compound & case & theory & remark & result \\
\hline
vertical heterostructure of one ZrSe$_2$ monolayer on one polar α-In$_2$Se$_3$-type Ga$_2$Se$_3$ monolayer & 1×1 ZrSe$_2$ overlayer on the sixfold side of a 1×1 polar layer strained to match it, polarization directed away from the overlayer & rev-vdW-DF2 with spin-orbit coupling & not checked against measurements & valence band maximum relative to the vacuum above (at Γ) -5.604 eV; share of the valence band maximum on layer 1 from the bottom 1 %; share of the valence band maximum on layer 2 from the bottom 99 %; conduction band minimum relative to the vacuum above (at M) -5.388 eV; share of the conduction band minimum on layer 1 from the bottom 10 %; share of the conduction band minimum on layer 2 from the bottom 90 % \\
F–P bond cleavage in adsorbed PF on Rh(111), leaving F* and P* & - & RPBE//rev-vdW-DF2 & not checked against measurements & reaction energy (each species adsorbed separately) 0.67 eV \\
wurtzite aluminum nitride & Y-vacancy pair (YAl–VAl), net spin moment: 1 μB for charge -2, 0 μB for charge -3, metastable defect configuration for charge -3 & HISS & this method missed its lab check & transition level above valence band (-2/-3) 3.38 eV; transition level below conduction band (-2/-3) 3.24 eV \\
Al self-diffusion along the Σ11 (332)[1-10] symmetric tilt grain boundary in fcc Al & - & RPBE & the same calculation in r2SCAN missed its lab check; may depend on the cell's width & migration barrier of the Al self-interstitial (along [11-3]) 0.70 eV \\